Computed values

revTPSS predicts that HgMn₄Pb (No. 187) (+2.4% (101̄0) biaxial strain, out-of-plane dimension fixed) has a density of states within about 0.2 eV of the Fermi level of 0.845 states/eV per atom, a spin polarisation near the Fermi level of 9.99 % and a largest spin moment on one atom of 3.713 μB. DFT-PBEsol gives TiCr3Al2C2 (P3m1) (+3% uniaxial strain along [11-20]) a density of states within about 0.2 eV of the Fermi level of 0.617 states/eV per atom, an energy relative to the unstrained cell of 9.371 meV/atom and a uniaxial stress, positive in tension of 8.634 GPa. DFT-r2SCAN predicts that HfNbO₆Pb₂ (No. 107) (under an applied pressure of 5 GPa) has a density of states within about 0.2 eV of the Fermi level of 0.423 states/eV per atom. WC gives C₂NbSi (No. 156) (+2% (0001) biaxial strain, out-of-plane dimension fixed) a density of states within about 0.2 eV of the Fermi level of 0.343 states/eV per atom. optB86b-vdW predicts that HfGe (Fm-3m) has a density of states within about 0.2 eV of the Fermi level of 0.271 states/eV per atom, a mean Fermi velocity of 4.733 10⁵ m/s, a shear modulus (Hill average) of 51.05 GPa, a Young's modulus (Hill average) of 134.2 GPa, an elastic constant C11 of 290.2 GPa and an elastic constant C12 of 35.98 GPa. DFT (LDA) predicts that Ti3MoN2 (Imm2) (remark: doubtful: the average over energy may be far from the value at the Fermi level itself, and can even change the other way) has a density of states within about 0.2 eV of the Fermi level of 0.723 states/eV per atom. optB86b-vdW predicts that AuMg₂Ni (No. 123) ((110) plane strained biaxially by -0.5%) has a density of states within about 0.2 eV of the Fermi level of 0.449 states/eV per atom and a mean Fermi velocity of 6.801 10⁵ m/s. DFT-PBEsol gives Ga₂NbSb₂Sc (No. 38) (+2.4% (001) biaxial strain, out-of-plane dimension fixed) a density of states within about 0.2 eV of the Fermi level of 0.405 states/eV per atom, an energy relative to the unstrained cell of 15.20 meV/atom and a mean in-plane stress, positive in tension of 5.162 GPa. DFT-PBEsol gives AuIn₂Sb₃ (No. 44) a density of states within about 0.2 eV of the Fermi level of 0.446 states/eV per atom, a shear modulus (Hill average) of 6.40 GPa, a Young's modulus (Hill average) of 18.37 GPa, a Poisson's ratio (Hill average) of 0.435, a longitudinal speed of sound in a polycrystal of 2.870 km/s and a transverse speed of sound in a polycrystal of 0.974 km/s. DFT-PBEsol gives AgMo (No. 166) a density of states within about 0.2 eV of the Fermi level of 0.728 states/eV per atom and an energy relative to the P21/m structure of 105.4 meV/atom. DFT-PBE predicts that MnAu2 (I4/mmm) has a density of states within about 0.2 eV of the Fermi level of 0.298 states/eV per atom, a mean Fermi velocity of 8.585 10⁵ m/s, a spin polarisation near the Fermi level of 2.21 % and a largest spin moment on one atom of 4.286 μB. When it is measured, the ordered moment is 3.04 μB (tetragonal, for Mn, 290 K). DFT (LDA) gives Al₃W (No. 139) a density of states within about 0.2 eV of the Fermi level of 0.672 states/eV per atom. DFT-PBE predicts that HfReV (No. 74) has a density of states within about 0.2 eV of the Fermi level of 0.510 states/eV per atom. rev-vdW-DF2 predicts that AgAuB₂C₂ (No. 164) (-3% (0001) biaxial strain, out-of-plane dimension fixed) has a density of states within about 0.2 eV of the Fermi level of 0.246 states/eV per atom, an energy relative to the unstrained cell of 45.21 meV/atom and a mean in-plane stress, positive in tension of -23.36 GPa. DFT (LDA) gives δ-WN (P-6m2) a density of states within about 0.2 eV of the Fermi level of 0.485 states/eV per atom, a mean Fermi velocity of 7.351 10⁵ m/s, a shear modulus (Hill average) of 189.6 GPa, a Young's modulus (Hill average) of 495.1 GPa, an elastic constant C11 of 711.7 GPa and an elastic constant C12 of 214.2 GPa. Experiment gives WN (phase not stated) a Young's modulus of 390 GPa (single crystal). DFT (LDA) gives kappa-AlCFe₃ (No. 221) a density of states within about 0.2 eV of the Fermi level of 1.091 states/eV per atom, a spin polarisation near the Fermi level of -47.18 % and a largest spin moment on one atom of 0.374 μB. DFT (LDA) predicts that TaHf5 (P-62m) (on the lattice of ScHf5) has a density of states within about 0.2 eV of the Fermi level of 1.224 states/eV per atom. DFT (LDA) predicts that Sr2TiNbO6 (P4/mmm) (-1.5% biaxial strain in the (001) plane) has a density of states within about 0.2 eV of the Fermi level of 0.203 states/eV per atom. DFT-PBEsol gives AgAl (No. 166) a density of states within about 0.2 eV of the Fermi level of 0.349 states/eV per atom, a Drude plasma energy (mean over directions) of 8.098 eV, a Drude plasma energy (in the basal plane) of 8.536 eV, a Drude plasma energy (along c) of 7.140 eV, a resistivity times mean free path, ρλ (mean over directions) of 8.482 10⁻¹⁶ Ω m² and a resistivity times mean free path, ρλ (in the basal plane) of 7.428 10⁻¹⁶ Ω m². MS2 gives hexagonal InNi₂ a density of states within about 0.2 eV of the Fermi level of 0.684 states/eV per atom. DFT-PBE gives ordered Zr₀.₂₅Hf₀.₇₅Si (No. 25) a density of states within about 0.2 eV of the Fermi level of 0.418 states/eV per atom. DFT-PBEsol predicts that AlAuPd₆ (No. 123) (fixed MgPd₆Au cell) has a density of states within about 0.2 eV of the Fermi level of 0.958 states/eV per atom. DFT (LDA) predicts that AlBiSe₃ (No. 167) (fixed YAlSe₃ cell) (remark: doubtful) has a density of states within about 0.2 eV of the Fermi level of 0.124 states/eV per atom. DFT-PBEsol predicts that ordered Si₀.₅Ge₀.₅ (No. 194) has a density of states within about 0.2 eV of the Fermi level of 0.366 states/eV per atom, a mean Fermi velocity of 11.02 10⁵ m/s, a shear modulus (Hill average) of 28.65 GPa, a Young's modulus (Hill average) of 77.04 GPa, an energy relative to the I-4m2 structure of 258.1 meV/atom and a Poisson's ratio (Hill average) of 0.344.